Formula, Space group, Functional, Remark, ΔE_mix vs. F-43m BeTe and F-43m MgTe [meV atom⁻¹]
BeMg3Te4, P-43m, B3LYP, doubtful: it includes the strain energy of another functional's geometry, 41.94